Calculated properties

At the r2SCAN level, S diffusion along the Σ5 (001) twist grain boundary in fcc Ir (remark: this method missed its lab check) shows a diffusion barrier of the S_IrV_Ir pair along [310] of 1.72 eV, a diffusion barrier of the S_IrV_Ir pair along [1̄30] of 1.72 eV and an Em(S_i) along [310], interstitial or interstitialcy of 1.60 eV.